DFT results

LDA gives Al4TeSeS2Br4 [P1] (remark: doubtful: it includes the strain energy of another functional's geometry) an energy of mixing from Al2SeSBr2 and Al2TeSBr2 in the P-1 structure of 3.996 meV/atom.